DFT results

Within rev-vdW-DF2, Pnma NiSi(010) ∥ bilayer graphene coincidence interface with C on an Si site (one solute atom per 1.13 nm², matched at 4:21 surface cells, rotated by 12.6°, graphene strained by 2.4% and 1%) (remark: not checked against measurements; an idealized interface, with no sites tried inside the graphene; a lower, rearranged form isn't counted; the solute relaxes over 1 Å off that site) is found to have a minimum segregation energy over all sites, relative to a substitutional site in bulk NiSi (negative if bound) of -1.46 eV.